DFT results

## BaNiAs (P2_1/c)
DFT (r2SCAN) results
density: 6.16 g/cm³
energy above competing phases: -20 meV/atom
cohesive energy: 4.10 eV/atom

## Tl2Ba2Pb3F12 (C2/m)
DFT (r2SCAN) results
density: 6.63 g/cm³
cohesive energy: 4.34 eV/atom

## Rb2CF6 (P-42_1m)
DFT (r2SCAN) results
density: 3.15 g/cm³
energy above competing phases: 23 meV/atom
cohesive energy: 3.97 eV/atom

## ScPdGa4 (Cmcm)
DFT (r2SCAN) results
density: 6.98 g/cm³
energy above competing phases: 40 meV/atom
cohesive energy: 3.77 eV/atom
states at Fermi level: 0.25 per eV per atom

## Sr2CoTaO6 (Fm-3m)
r2SCAN+U results
density: 7.23 g/cm³
energy above competing phases: -21 meV/atom

## Ag2ZrCl6 (P-31m)
DFT (PBEsol) results
density: 4.10 g/cm³

## LaRhP (I4_1md)
DFT (r2SCAN) results
density: 7.35 g/cm³
energy above competing phases: -21 meV/atom
cohesive energy: 5.65 eV/atom
states at Fermi level: 0.53 per eV per atom

## CsTaNbS4 (P2_1/m)
DFT (r2SCAN) results
density: 5.03 g/cm³
energy above competing phases: 91 meV/atom
cohesive energy: 5.19 eV/atom
states at Fermi level: 0.20 per eV per atom

## PrNi2P2 (I4/mmm)
DFT (r2SCAN) results
density: 7.08 g/cm³
states at Fermi level: 0.34 per eV per atom

## SrPbTi2O6 (R3)
DFT (r2SCAN) results
density: 6.60 g/cm³
energy above competing phases: 9 meV/atom
cohesive energy: 6.09 eV/atom

## Ir5In2GeB2 (P4/mbm)
DFT (r2SCAN) results
density: 15.56 g/cm³
energy above competing phases: 146 meV/atom
cohesive energy: 5.82 eV/atom
states at Fermi level: 0.34 per eV per atom

## KCu3S2 (P-3m1)
DFT (r2SCAN) results
density: 3.49 g/cm³
cohesive energy: 3.67 eV/atom
expt.: KCu3S2 (CsAg3S2 type, C2/m): density = 4.46 g/cm³ (X-ray density, X-ray diffraction)

## CaThSc2Si2 (P4/nmm)
DFT (r2SCAN) results
density: 4.76 g/cm³
cohesive energy: 4.85 eV/atom
states at Fermi level: 0.534 per eV per atom

## Sr3GaP3 (Cmce)
DFT (r2SCAN) results
density: 3.77 g/cm³
energy above competing phases: -50 meV/atom
cohesive energy: 3.81 eV/atom

## CsPt2Zn2 (I4/mmm)
r2SCAN+rVV10 results
density: 10.32 g/cm³
energy above competing phases: 337 meV/atom
cohesive energy: 3.44 eV/atom
states at Fermi level: 0.30 per eV per atom

## Y2PtGa (Amm2)
DFT (r2SCAN) results
density: 8.05 g/cm³
energy above competing phases: 38 meV/atom
cohesive energy: 5.21 eV/atom
states at Fermi level: 0.79 per eV per atom

## CrTiO5 (C2/c)
r2SCAN+rVV10 results
density: 3.31 g/cm³
energy above competing phases: 40 meV/atom
cohesive energy: 5.65 eV/atom

## NbGa2 (Cmcm)
DFT (r2SCAN) results
density: 7.94 g/cm³
energy above competing phases: 32 meV/atom
cohesive energy: 4.38 eV/atom
states at Fermi level: 0.35 per eV per atom

## YRuSi2 (P2_1/m)
DFT (r2SCAN) results
density: 5.79 g/cm³
energy above competing phases: -2 meV/atom
cohesive energy: 5.84 eV/atom
states at Fermi level: 0.37 per eV per atom

## LiInF4 (Pbcn)
r2SCAN+rVV10 results
density: 4.82 g/cm³
energy above competing phases: -23 meV/atom
cohesive energy: 4.29 eV/atom

## 1T-TaS2
rev-vdW-DF2 results
density: 7.08 g/cm³
states at Fermi level: 0.504 per eV per atom
expt.: density = 7.16 g/cm³ (1s, x-ray)

## LiLu2Pt (Fm-3m)
DFT (r2SCAN) results
density: 11.43 g/cm³
cohesive energy: 4.74 eV/atom
states at Fermi level: 0.823 per eV per atom

## PbHg2F6 (Immm)
DFT (r2SCAN) results
density: 8.81 g/cm³
energy above competing phases: -2 meV/atom
cohesive energy: 2.93 eV/atom

## Sr2SnF6 (P4/nmm)
r2SCAN+rVV10 results
density: 4.84 g/cm³
energy above competing phases: 17 meV/atom
cohesive energy: 5.07 eV/atom

## Pb2ScSbO6 (Fm-3m)
r2SCAN+rVV10 results
density: 8.52 g/cm³
energy above competing phases: 22 meV/atom
cohesive energy: 5.14 eV/atom

## FeNiSi (Pnma)
DFT (r2SCAN) results
density: 6.93 g/cm³
energy above competing phases: 32 meV/atom
cohesive energy: 5.02 eV/atom
states at Fermi level: 0.33 per eV per atom

## CsLi2(NH2)3 (Cmcm)
r2SCAN+rVV10 results
density: 2.55 g/cm³
energy above competing phases: 0 meV/atom
cohesive energy: 3.26 eV/atom

## CrVO5 (Cm)
r2SCAN+U results
density: 3.34 g/cm³

## HgWO4 (C2/c)
DFT (r2SCAN) results
density: 9.08 g/cm³
energy above competing phases: -29 meV/atom
cohesive energy: 5.00 eV/atom
expt.: density = 9.212 g/cm³ (monoclinic)

## CsTlF2 (Pmmn)
r2SCAN+rVV10 results
density: 6.74 g/cm³
cohesive energy: 3.59 eV/atom

## ThO (P4/nmm)
r2SCAN+rVV10 results
density: 9.00 g/cm³
cohesive energy: 7.43 eV/atom

## Gd2Cu3Sn6 (I4mm)
DFT (r2SCAN) results
density: 8.13 g/cm³
energy above competing phases: 20 meV/atom
cohesive energy: 3.91 eV/atom
states at Fermi level: 0.31 per eV per atom